Calculated properties

| Crystal | Symmetry | Case | Method | Remark | Result | expt. |
|---|---|---|---|---|---|---|
| amorphous InGaZnO4 (cooled at 3 K/ps) | - | Zn atom (bonded to 4 O at 1.88 to 2.06 Å), defect-free, quenched sample 7 | HSE06 on r2SCAN geometries | such values missed their lab check; a learned potential made the glass | ⁶⁷Zn NMR quadrupolar coupling parameter C_Q 25.2 MHz | - |
| Si-Ge bond breaking by HF(aq) plus H₃O⁺(aq) in SiGe modeled as a Si(GeH₃)(OH)₂-GeH₃ cluster | - | explicit solvation by 3 extra waters, 1 molar etchant in preassociated form, associative channel | PBE0-D3(BJ)/SMD//B3LYP-D4 | this method missed its lab check | Gibbs free energy of the reactant complex relative to the separated reactants at 25 °C 11.0 kJ mol⁻¹; ΔG‡(TS1) vs. separated reactants (Si–F formation + H transfer, 25 °C) 68.5 kJ mol⁻¹; Gibbs free energy at 25 °C of adduct intermediate Int1 referenced to the infinitely separated reactants 62.7 kJ mol⁻¹; ΔG‡(TS2) with respect to the separated reactants for Si–Ge bond scission at 25 °C 78.6 kJ mol⁻¹; relative Gibbs energy ΔG of INT2 (bond cleaved, incoming group bound to the central atom, 25 °C, separated reactants as zero) 61.8 kJ mol⁻¹; Gibbs free energy change from the separated reactants to the product complex at 25 °C -80.1 kJ mol⁻¹ | - |
| Ta(NtBu)(NEt2)3 adsorbed on hydroxylated bixbyite Y2O3(111), with 3.1 bridging OH per nm² | - | non-dissociative adsorption, θ = 0.52 nm⁻² | r2SCAN+rVV10 | not checked against measurements | adsorption energy, defined as E(adsorbate/surface) − E(surface) − E(free adsorbate) -1.49 eV | - |
| w-GaN:Sc with Sc at 16.7% of cation sites | - | (0001)-oriented film at -2% biaxial strain, single Ga₄₀Sc₈N₄₈ special quasirandom structure, monodomain | GGA-PBEsol | not checked against measurements | piezoelectric stress constant e33 0.72 C/m²; piezoelectric stress constant e31 -0.61 C/m²; piezoelectric stress constant e15 -0.40 C/m²; e31,f -0.86 C/m² | - |
| amorphous Al₂O₃ surface bearing 7.2 OH groups per nm² | - | reaction O-H* + MoOF4 → O-MoOF3* + HF at a full inhibitor layer of aniline (bound by aniline + OH* → C6H6N* + H2O; 4.5 per nm²), less one molecule per cell,, surface cell area 1.11 nm², p = 10 Pa | transition-state theory on rev-vdW-DF2//r2SCAN+rVV10 | not checked against measurements; a higher saddle may lie on the way; one patch of a glass that a learned potential made; other bonds change too; the slab has a lower form; with estimated vibrations | lg(r_net / s⁻¹) per site, competing pathways excluded, T = 250 °C -6.7; lg(r_net / s⁻¹) per site, competing pathways excluded, T = 400 °C -5.4; lg(r_net / s⁻¹) per site, competing pathways excluded, T = 550 °C -4.5 | - |
| decomposition of surface-bound CH₃CH₂C to surface-bound CH₃CHC and hydrogen adatom on Ru(101̄1) | - | - | harmonic transition-state theory on r2SCAN+rVV10//rev-vdW-DF2 | the same calculation in rev-vdW-DF2 missed its lab check on barriers | lg(k_fwd/s⁻¹) at 200 °C 8.5; lg(k_fwd/s⁻¹) at 300 °C 9.3; lg(k_fwd/s⁻¹) at 400 °C 9.8; 300 °C reverse rate constant per site at unit coverages, log10(k/s⁻¹) 7.5 | - |
| Mo2 cluster adsorbed on clean RuO₂(110) | - | lowest-energy isomer identified, without surface reaction | GGA-PBEsol | the same calculation in r2SCAN+rVV10 missed its lab check; includes a change of the slab's own moment; a much lower form may have been missed; rests on an intact structure that is metastable against reacting with the surface; the slab's magnetism may be an artefact | per-atom dissociation energy of the supported cluster into isolated adatoms 0.14 eV; energy to remove one atom from the cluster as an isolated adatom 0.28 eV | - |
| gaseous (tert-butyl)arsine (AsH2(tBu)) | - | C atom (bonded to 3 C and As), isolated molecule | PBEsol ΔSCF on r2SCAN+rVV10 geometries | its lab check passed, but lacked some of these elements | C 1s core ionization energy (vacuum-level reference, calibrated using one measured peak) 290.78 eV; C 1s binding energy shift relative to C bonded to 4 H in gas-phase CH₄ -0.06 eV | - |
| gas-phase reaction CrCl → Cr + Cl | - | - | ωB97M-V//PBE0-D3(BJ) | - | bond dissociation enthalpy, ΔH_298 382.8 kJ mol⁻¹; Gibbs free energy of reaction at 298 K and 1 bar 356 kJ mol⁻¹; Gibbs free energy of reaction at 500 K and 1 bar 338 kJ mol⁻¹; Gibbs free energy of reaction at 700 K and 1 bar 320 kJ mol⁻¹ | - |
| HfO₂(1̄11) (monoclinic, clean surface) | - | F atom (bonded to C; one of 3 alike) of intact adsorbed CF4, adsorbed at an areal density of 0.76/nm² | r2SCAN ΔSCF on r2SCAN+rVV10 geometries | its lab check passed, but had no case like this | F 1s binding energy (referenced to the vacuum level of the adsorbate-free surface, calibrated to one measured line) 695.21 eV | - |
| Si(111) with H termination away from the reaction site | - | reaction H2O(g) → OH* + H* (dissociative adsorption) at two neighbouring top atoms (bare Si and bare Si), A = 1.15 nm² per surface cell | r2SCAN+rVV10 | this method missed its lab check on barriers; a lower path may exist | barrier height referenced to the adsorbed state 0.04 eV; ETS − E(separated reactants) -0.77 eV; reverse activation energy 2.16 eV | - |
| a-SiO₂ between platinum (111) contacts | - | model's 45 Pt atoms bonded to twelve Pt in the electrode in a stack | PBEsol on r2SCAN geometries | atoms' shifts narrowly missed their lab check; one small model of the interface; the stack has a lower, rebuilt form | mean Pt 4f XPS binding-energy shift (initial-state approximation, referenced to the mean line position inside the electrode) -0.04 eV; minimum initial-state Pt 4f core-level shift relative to the mean line inside the electrode -0.19 eV; maximum initial-state Pt 4f core-level shift relative to the mean line inside the electrode 0.12 eV | - |
| amorphous TiO₂ surface bearing 4.1 OH groups per nm² | - | reaction Ru(tmm)(CO)3 → Ru(tmm)(CO)2* + CO (Ru(tmm)(CO)3 = tricarbonyl(trimethylenemethane)ruthenium) at a full inhibitor layer of (dimethylamino)trimethylsilane (bound by SiMe3(NMe2) + H* → SiC3H9* + C2H7N; 3.4 per nm²), less one molecule per cell,, surface cell area 1.46 nm², p = 10 Pa | transition-state theory on optB88-vdW//r2SCAN+rVV10 | not checked against measurements; one patch of a glass that a learned potential made; with estimated vibrations | lg(r_net / s⁻¹) per site, competing pathways excluded, T = 150 °C -11.8; lg(r_net / s⁻¹) per site, competing pathways excluded, T = 250 °C -9.7; lg(r_net / s⁻¹) per site, competing pathways excluded, T = 350 °C -8.3 | - |
| TiC/GaN/TiC stack in short circuit ((0001)-oriented wurtzite film, Ti-terminated (111) electrodes) | - | 8 cation layers, mismatch taken up by straining the rock-salt TiC, abrupt interfaces, no domain walls | HSE06 band edges on the r2SCAN+rVV10 line-up | this method missed its lab check; a band edge is near the Fermi level in r2SCAN+rVV10, so carriers may spill into the film; in GaN, electron barriers came out too high and hole barriers too low | n-type SBH (polarization away from the interface) 0.38 eV; electron Schottky barrier height with polarization pointing toward the interface 1.31 eV; p-type SBH (polarization away from the interface) 2.87 eV; φBp at the interface where P points from the film into the electrode 1.93 eV | - |
| alpha-Si3N4 | P31c | Re on Si's site, on the 6c site with 4 N neighbours at a mean 1.74 Å | r2SCAN with HSE06 band edges | such peaks were too low in GaN | emission maximum assuming radiative electron capture by a center of charge +1 2.93 eV | - |
| amorphous In-Ga-Zn-O (In:Ga:Zn = 1:2:1) | - | H atom (neighbours Ga at 1.60 Å (which has 3 O), Ga at 2.20 Å (3 O), In at 2.23 Å (4 O); nearest O at 2.65 and 2.69 Å) at an O vacancy holding one H (charge 0; as H on metal; the missing O was bonded to 1 In, 2 Ga and 1 Zn; nearest metals Ga at 1.7 Å, In at 1.8 Å, Ga at 2.1 Å, Zn at 2.6 Å and Zn at 3.6 Å) | LAK on r2SCAN geometries | a learned potential made the glass; this form is never the stable one in HSE06 | local s spin magnetization inside the PAW sphere 0.027 electrons | - |
| amorphous In-Ga-Zn-O (In:Ga:Zn = 4:2:3) | - | Ga atom (with a share of the trapped electrons; neighbours O at 1.88, 1.93 and 1.94 Å; nearest metal Zn at 2.46 Å; 3.49 Å from the defect) at interstitial H (charge -1; as a hydroxyl; nearest metals In at 2.3 Å, In at 2.5 Å, Zn at 2.5 Å, In at 2.6 Å and In at 2.8 Å) | r²SCAN | such values missed their lab check; a learned potential made the glass; metals trap two of the electrons, and in HSE06 such forms are almost never as stable as charge +1 | nuclear quadrupole coupling constant C_Q of ⁷¹Ga -28.1 MHz; electric field gradient asymmetry parameter 0.24 | - |
| α-cristobalite SiO2(101) with 4.9 single silanols per nm², after replacing 2.5 OH per nm² by Cl | - | reaction OH(surface) + HCl(g) → Cl(surface) + H2O(g), 1.63 nm² cell | RPBE//r2SCAN+rVV10 | not checked against measurements | cumulative average reaction energy up to this coverage, starting from zero 0.14 eV; average reaction energy from 1.2 per nm² to this coverage 0.14 eV | - |
| gas-phase reaction SiH(NMe2)3 → SiH(NMe2)2 + NMe2 | - | - | a collision-limit estimate on PBE0-D3(BJ) | not checked against measurements | log10(k∞,max/s⁻¹) at 200 °C -21.3; log10(k∞,max/s⁻¹) at 300 °C -14.0; log10(k∞,max/s⁻¹) at 400 °C -8.9 | - |
| cobalt silicide (CoSi₂) | Fm3̄m | (311) slab, outer planes as cut: Si/Co/Si/Si at depths of 0.0/0.4/0.8/1.6 Å | r2SCAN+rVV10//rev-vdW-DF2 | not checked against measurements | work function 4.99 eV | CoSi2 (Fm-3m): work function 4.62 eV (polycrystal) |
| gaseous CF3COMe | - | name: 1,1,1-trifluoroacetone | ωB97M-V//ωB97X-D3(BJ) | - | E(cation//cation) − E(cation//neutral) -0.35 eV | - |
| the gas-phase dissociative ionization e⁻ + Rh(O2CH) → Rh + O2CH⁺ (rearranged) + 2 e⁻ | - | - | CCSD(T)//ωB97X-D3(BJ) | not checked against measurements; a ground state's spin is unsure; an atom's spin-orbit lowering may be too small | thermochemical onset at 0 K 11.25 eV | - |
| w-Al₀.₇₅Sc₀.₂₅N:Gd with Gd at 8.33% of cation sites | - | unstressed, disorder represented by a single Al₃₂Sc₁₂Gd₄N₄₈ quasirandom cell | GGA-PBEsol | the same calculation in r2SCAN+rVV10 missed its lab check | k_t² 18.8 % | - |
| a-SiN:H with 20 at.% H (Si₄₄N₆₂H₂₆ model) | - | reaction Si-H + HBr → Si-Br + H2 of one molecule with one Si-H bond, at one 1.47 Å Si–H bond selected for a low transition-state energy, attacked Si coordinated by 1 H and 3 N, leaving H by 1 Si | r2SCAN+rVV10 | this method missed its lab check on reaction energies; the glass is a bond-switching model; the molecule splits at another bond first | ΔGr (byproduct removed to the gas phase, T = 25 °C, pi = 1 bar for every gas) 0.03 eV; ΔGr (byproduct removed to the gas phase, T = 400 °C, pi = 1 bar for every gas) 0.12 eV; ΔGr (byproduct removed to the gas phase, T = 900 °C, pi = 1 bar for every gas) 0.21 eV | - |
| gas-phase DEA reaction RhCl₂ + e⁻ → RhCl⁻ + Cl | - | - | r2SCAN-D4//ωB97X-D3(BJ) | not checked against measurements | thermochemical onset at 0 K 1.83 eV | - |
| wurtzite Al₀.₇₅Sc₀.₂₅N:Si with 6.25% cation-site substitution and 2.08% of cation sites vacant for charge compensation | - | (0001) film, -1% epitaxial strain, one Al₃₂Sc₁₂Si₃N₄₈ SQS supercell | r2SCAN+rVV10 | - | mean atomic charge of Al from Bader analysis 2.50 e; mean atomic charge of Sc from Bader analysis 1.88 e; mean atomic charge of Si from Bader analysis 3.14 e; mean atomic charge of N from Bader analysis -2.33 e | - |
| amorphous In-Ga-Zn-O (In:Ga:Zn = 2:1:1) | - | In atom (bonded to 6 O; 2.62 Å from the defect) at interstitial H (charge -1; as a hydroxyl; nearest metals In at 2.6 Å, Zn at 2.6 Å, In at 2.6 Å, In at 2.6 Å and Zn at 2.7 Å) | r²SCAN | not checked against measurements; a learned potential made the glass; it may ionize in a larger cell; metals trap two of the electrons, and in HSE06 such forms are almost never as stable as charge +1; without the cell's charged background, about 0.2 eV higher per unit of positive charge; with the core hole its sign may differ | initial-state In 1s core-level shift (CLS) from the mean In binding energy in the defect-free film -0.05 eV; initial-state In 1s core-level shift (CLS) from the same atom's binding energy in the pristine structure 0.04 eV | - |
| hexagonal La₂O₃ | - | native O interstitial (Oᵢ), most stable geometry for each charge state | HSE | not checked against measurements | min eig(Pij), elastic dipole tensor, q = -2, EF − E_VBM = 0 (positive for expansion) 5.3 eV; middle principal elastic dipole moment at charge -2, Fermi level at VBM (sign convention: positive expands the crystal) 12.1 eV; highest principal component of the elastic dipole tensor, P_max (charge state -2, Fermi level at the valence band maximum, positive for expansion of the host) 12.1 eV | - |
| Ge:In (Fd-3m, 3.12 at.% substitutional, N_In = 1.4×10²¹ cm⁻³) | - | neutral dopants on a regular lattice, r2SCAN cell of the dopant-free crystal, SOC off, L valley used for the CBM | HSE06 on r2SCAN geometries | not checked against measurements | hole–dopant scattering potential (rms matrix element × cell volume) for states 0.78 Å⁻¹ apart and 0.40 eV from the band edge 120 eV Å³ | - |
| clean tungsten (110) surface | - | (cyclopentadienyl)tris(dimethylamido)hafnium adsorbed on a full inhibitor layer of isopropanol (bound by iPrOH → C3H7O* + ½ H2; 4.0 per nm²), A = 1.48 nm² per cell | transition-state theory on rev-vdW-DF2//r2SCAN+rVV10 | not checked against measurements; with estimated vibrations | log10[k_des,mol (s⁻¹)] at 150 °C 12.5 | - |
| clean molybdenum (110) surface | - | bis(ethylbenzene)molybdenum adsorbed on a full inhibitor layer of pyridine (bound by pyridine → C5H4N* + ½ H2; 4.6 per nm²), A = 1.54 nm² per cell | transition-state theory on r2SCAN+rVV10 | not checked against measurements; a structure isn't fully relaxed; with estimated vibrations | Arrhenius activation energy for molecular desorption (250 °C) 0.69 eV; log10 of the prefactor of molecular desorption in s⁻¹ at 250 °C 18.4; log10[k_des,mol (s⁻¹)] at 150 °C 10.2; log10[k_des,mol (s⁻¹)] at 250 °C 11.8; log10[k_des,mol (s⁻¹)] at 350 °C 12.9 | - |
| rutile SnO₂ | P4₂/mnm | oxygen–tin divacancy (VO–VSn), charge -1, spin 1/2, about C1 symmetry, nucleus: Sn with 6 O at 1.97 to 2.10 Å, 5.04 Å from the atom with the most spin | HSE | the isotropic part lacks core polarization | smallest-magnitude principal value of the ¹¹⁹Sn hyperfine tensor 10.4 MHz; intermediate-magnitude principal component of the tin-119 hyperfine interaction 12.9 MHz; largest-magnitude ¹¹⁹Sn A-tensor principal component 13.0 MHz | - |